[DFT-PBE] NiPd (P-3m1), -0.5% [11-20] uniaxial strain: lattice parameter c = 12.86 angstrom, density = 10.31 g/cm³, mean nearest-neighbour distance = 2.553 angstrom, minimum first-shell coordination distance d_min of Pd = 2.631 angstrom, longest Pd bond length in the first coordination shell = 2.839 angstrom, average lateral strain = 0.166 %
[DFT-PBE] CdMnS2 (Cm), +2.4% [100] uniaxial strain: highest spin moment of any atom = 4.199 μB, strain energy = 2.001 meV atom⁻¹, applied uniaxial stress (σ > 0 for tension) = 1.202 GPa
[DFT-PBEsol] ordered Sn0.2Si0.8C (R3m), (11-20) in-plane biaxial strain of +3.6%: theoretical energy gap = 0.40 eV
[HSE06@PBE] InGa6AlN8 (Cm), ε = +3% along [100], all other strain components zero: theoretical lowest direct bandgap = 2.430 eV
[GFN1-xTB (tight binding)] Ga6Al2PAs7 (P3m1): bulk modulus B0 = 55 GPa
[DFT-PBEsol] ordered Hf0.5Zr0.5S2 (P-4m2): theoretical lowest direct bandgap = 0.755 eV
[DFT-PBE] GaAl5As6 (Cm), -1% uniaxial strain along [100]: longest Ga bond length in the first coordination shell = 2.496 angstrom, average lateral strain = 0.258 %
[DFT (LDA)] ReSSe, two-dimensional crystal (remark: doubtful): vacuum work function = 4.52 eV
[PET-OMat-S (machine-learned potential)] Al3PAs2 (Imm2): atomic volume = 22.6 A^3/atom
[DFT-r2SCAN] Hf3NbO8 (P-4m2), at 6 GPa: atomic volume = 10.5 A^3/atom
[MS2] MoCoSi (F-43m) (remark: doubtful): spin polarisation near the Fermi level = 73.98 %
[DFT-PBEsol] LaYO3 (P3m1), -1.5% biaxial strain in the (10-10) plane (remark: without LO-TO splitting): highest phonon wavenumber at q = 0 (without LO–TO splitting) = 499 1/cm